First-principles data

According to PBEsol on HSE06 geometries, a Cr substitutional (Cr_Si) in diamond cubic Si (charge -1, spin 3/2, about C3v symmetry, nucleus: Si with 4 Si at 2.36 Å, 3.84 Å from the atom with the most spin, mean of 6 alike) (remark: the isotropic part lacks core polarization) has an A_iso(²⁹Si) of -7.35 MHz and an A_dip(²⁹Si) (A∥ = A_iso + 2A_dip) of -0.01 MHz.